DFT results

[HSE06] ordered Na0.5Li1.5BeS2 (space group Cm) (remark: doubtful: it includes the strain energy of another functional's geometry): mixing energy relative to Na2BeS2 and Li2BeS2 in the Ibam structure = 16.72 meV per atom